Simulation summary

RhCuSn$_{4}$ (I4$_{1}$/amd) was studied in DFT-r2SCAN, where its reflectance (450 nm) equals 61 %, its reflectance (550 nm) equals 66 %, its reflectance (633 nm) equals 67 % and its reflectance (650 nm) equals 67 %.